Q: What does r²SCAN+rVV10 give for a free-standing (001) film of 6 cation layers cut from antipolar orthorhombic (Pbca) HfO2 (indexed on a 10.0 × 5.2 × 5.0 Å cell, with 2 × (O replaced by NH) on each face per 52 Å² cell) (remark: not checked against measurements)?
A: The mean bond length in cation layer 1 (counted from the surface, mean of both faces) is 2.097 Å, the mean bond length in cation layer 2 (counted from the surface, mean of both faces) is 2.136 Å and the mean bond length in cation layer 3 (counted from the surface, mean of both faces) is 2.132 Å.

Q: What does r²SCAN+rVV10 give for a Pca2_1 ZrO2 (111) slab in vacuum (5 cation layers) (polar axis c, with 1 × (O replaced by N on the positive face and O replaced by F on the negative face) per 46 Å² cell) (remark: not checked against measurements)?
A: The mean bond length in cation layer 1 (counted from the polarization's positive face) is 2.122 Å, the mean bond length in cation layer 2 (counted from the polarization's positive face) is 2.158 Å, the mean bond length in cation layer 3 (counted from the polarization's positive face) is 2.146 Å, the mean bond length in cation layer 4 (counted from the polarization's positive face) is 2.146 Å and the mean bond length in cation layer 5 (counted from the polarization's positive face) is 2.120 Å.

Task: estimate the r²SCAN+rVV10 result for a Pca2_1 Hf0.5Zr0.5O2 (011) slab in vacuum (8 cation layers) (polar axis c, Hf and Zr in alternate planes, with 1 × (O replaced by 2 Cl) on each face per 37 Å² cell, faces named by its polarization as cut) (remark: not checked against measurements; the film left that phase as it relaxed, and what it became depends on the search).
Answer: mean bond length in cation layer 1 (counted from the polarization's positive face) 2.153 Å, mean bond length in cation layer 2 (counted from the polarization's positive face) 2.174 Å, mean bond length in cation layer 3 (counted from the polarization's positive face) 2.139 Å, mean bond length in cation layer 4 (counted from the polarization's positive face) 2.144 Å, mean bond length in cation layer 5 (counted from the polarization's positive face) 2.139 Å and mean bond length in cation layer 6 (counted from the polarization's positive face) 2.145 Å

Task: estimate the r²SCAN+rVV10 result for a free-standing (0001) film of 4 cation layers cut from wurtzite (P63mc) ZnO (bare, faces named by its polarization as cut) (remark: not checked against measurements; the film left that phase as it relaxed, and what it became depends on the search).
Answer: mean bond length in cation layer 1 (counted from the polarization's positive face) 1.873 Å, mean bond length in cation layer 2 (counted from the polarization's positive face) 1.875 Å, mean bond length in cation layer 3 (counted from the polarization's positive face) 1.875 Å and mean bond length in cation layer 4 (counted from the polarization's positive face) 1.873 Å

Q: What does r²SCAN+rVV10 give for the 6-cation-layer brookite TiO2(100) slab in vacuum (indexed on a 9.2 × 5.4 × 5.1 Å cell, with 4 H2O taken up on each face per 28 Å² cell) (remark: not checked against measurements)?
A: The mean bond length in cation layer 1 (counted from the surface, mean of both faces) is 1.925 Å, the mean bond length in cation layer 2 (counted from the surface, mean of both faces) is 1.944 Å and the mean bond length in cation layer 3 (counted from the surface, mean of both faces) is 1.944 Å.